Computed values

[PET-OMAD-S (machine-learned potential)] tetragonal NbMo₂ (space group I4/mmm): formation energy = -0.10 eV atom⁻¹
[PET-MAD-S 1.6 (machine-learned potential)] cubic yttrium phosphide (space group F4̄3m): formation energy = -1.34 eV atom⁻¹ [experiment: YP (NaCl type, Fm-3m): formation enthalpy -73.7 kcal/mol]
[PBEsol] cubic LiLu₄AlTe₈ (space group F4̄3m): formation energy = -1.07 eV atom⁻¹
[PBE] orthorhombic MoCr₂Si₆ (space group C222): formation energy = -0.37 eV atom⁻¹
[PBEsol] TiSi3O8 (space group C2/m) (remark: doubtful: it includes the strain energy of another functional's geometry): formation energy = -2.76 eV atom⁻¹
[PBE+U] Cs2FeF4 (space group I4/mmm): formation energy = -2.83 eV atom⁻¹
[WC] monoclinic Sc₂Bi₂As₃Br₃ (space group C2/m) (remark: doubtful: it includes the strain energy of another functional's geometry): formation energy = -0.87 eV atom⁻¹
[PBE] orthorhombic ZrNiSi₂ (space group Pmn2₁): formation energy = -0.64 eV atom⁻¹
[PET-MAD-S 1.6 (machine-learned potential)] trigonal Ge₇Sn (space group P3m1): formation energy = 0.04 eV atom⁻¹
[PW91] CuC₂N₂Te₂, isolated sheet (remark: doubtful: it includes the strain energy of another functional's geometry): formation energy = 0.45 eV atom⁻¹
[r2SCAN] YNi2Si2 (space group I4/mmm) (remark: doubtful: it includes the strain energy of another functional's geometry): formation energy = -0.88 eV atom⁻¹
[PBE+D3(BJ)] orthorhombic InB₇N₄P₄ (space group Pmm2): formation energy = -0.28 eV atom⁻¹
[SevenNet-l3i5 (machine-learned potential)] PdNiCu2Sn4 (space group P-3m1): formation energy = -0.21 eV atom⁻¹
[r2SCAN] MoReS4 (space group P-6m2) (remark: doubtful: it includes the strain energy of another functional's geometry): formation energy = -0.63 eV atom⁻¹
[PET-MAD-S 1.6 (machine-learned potential)] trigonal Cd₃S₂Se (space group P3m1): formation energy = -0.80 eV atom⁻¹
[MACE-MPA-0 (machine-learned potential)] Ag2PbSnS5 (space group P3m1) (remark: doubtful: it includes the strain energy of another functional's geometry): formation energy = -0.13 eV atom⁻¹
[LDA] rhombohedral palladium monotelluride (space group R3̄m): formation energy = -0.24 eV atom⁻¹ [experiment: PdTe (P63/mmc): formation enthalpy -9 kcal/mol (298 K)]
[PBE+D4] sillimanite (Al₂SiO₅): formation energy = -2.95 eV atom⁻¹ [experiment: formation enthalpy -2587.8 kJ/mol (sillimanite, 298 K)]
[PET-OMat-S (machine-learned potential)] tetragonal YSc₂AlN₄ (space group I4/mmm): formation energy = -1.58 eV atom⁻¹
[PBE] orthorhombic SmScFe₄Si₄ (space group Pma2): formation energy = -0.57 eV atom⁻¹
[rev-vdW-DF2] orthorhombic MnTiO₂Br₂ (space group Pmm2): formation energy = -1.97 eV atom⁻¹
[PBEsol] ScBN2 (space group R3): formation energy = -1.14 eV atom⁻¹
[LAK] cubic K₂AuPCl₆ (space group Fm3̄m) (remark: doubtful: it includes the strain energy of another functional's geometry): formation energy = -1.18 eV atom⁻¹
[PBE] cubic Y₂MnSe₄ (space group Fd3̄m): formation energy = -1.48 eV atom⁻¹